According to r2SCAN+rVV10, the reaction Ru(cymene)(chd) → Ru(cymene)* + chd* (Ru(cymene)(chd) = (1,3-cyclohexadiene)(p-cymene)ruthenium) at a full inhibitor layer of aniline (bound by aniline → C6H6N* + ½ H2; 4.5 per nm²), less one molecule per cell, on pristine TiN(100) (1.78 nm² surface unit cell) (remark: not checked against measurements; a structure isn't fully relaxed; from a constrained structure, not a true saddle; its electronic state is in doubt; the inhibitors move aside, over an unknown barrier) has an activation energy Ea referenced to the adsorbed state of 5.65 eV.

At the r2SCAN+rVV10 level, the reaction O-H* + Si3H8 → O-SiH2(SiH3)* + SiH4 on amorphous HfO2 with 6.7 OH per nm² (1.19 nm² cell) (remark: this method missed its lab check on barriers; one patch of a glass that a learned potential made) shows an activation energy Ea referenced to the adsorbed state of 1.08 eV and an energy of the transition state with respect to the separated reactants of 0.30 eV.